We ran r²SCAN+rVV10 on a (010) slab of beta-lithium metagallate and found that its surface energy is 1.6 J/m².

When the (321) surface of tetragonal Fe3B in I-4 is calculated with r²SCAN, the surface energy is 2.6 J/m².

When a (112) slab of Nb$_5$Ga$_3$ in I4/mcm, tetragonal is calculated with GGA-PBEsol, the surface energy is 2.4 J/m².

We ran r²SCAN on a (10$\bar{1}$2) slab of NaGeSbTe$_3$ in P3m1, trigonal and found that its surface energy is 0.2 J/m².